Calculated properties

Tl₂Ni₂PtIrTi₂ (space group P4̄m2, #115) was studied in PET-OMat-S (machine-learned potential), where its volume equals 16.1 Å³/atom.
FeNiSb₂O₈ (space group Cmmm, #65) was studied in DFT-PBEsol, where its volume equals 10.5 Å³/atom.
Within DFT-PBEsol, NaAgSe (space group Cmme) is found to have a volume of 26.7 Å³/atom.
Pt3Ni3VSi2 (space group I-4m2) (at 6 GPa) was studied in SevenNet-0 (machine-learned potential), where its volume equals 14.2 Å³/atom.
ordered In₀.₇₅Ga₀.₂₅Sb (space group I4̄2m, #121) was studied in DFT-PBEsol, where its volume equals 33.0 Å³/atom.
ordered SiS₀.₅Se₁.₅ (space group C2/m, #12) (ordered C2/m structure with 0% unlike-atom pairs) was studied in HSE06+D3, where its volume equals 29.0 Å³/atom.
Within DFT (r2SCAN), ordered Ga₀.₇₅Al₀.₂₅P₀.₂₅As₀.₇₅ (space group Pmm2, #25) (uniaxially strained by +3% along [100]) is found to have a volume of 22.5 Å³/atom.
VCo₃B₂ (vanadium cobalt boride) (space group P6/mmm, #191) was studied in DFT-PBEsol, where its volume equals 9.2 Å³/atom.
Within DFT-PBEsol, ScCd₂TaO₆ (scandium cadmium tantalum oxide) (space group P4/mmm, #123) is found to have a volume of 12.7 Å³/atom.
AlGa₅N₃As₃ (space group P3m1, #156) was studied in DFT-PBEsol, where its volume equals 16.4 Å³/atom.
Within DFT-PBEsol, In3AsSb2 (space group P-3m1) (+0.8% uniaxial strain along [0001]) is found to have a volume of 25.9 Å³/atom.
La₂VAlO₆ (lanthanum vanadium aluminum oxide) (space group P4/mmm, #123) was studied in MACE-MPA-0 (machine-learned potential), where its volume equals 11.7 Å³/atom.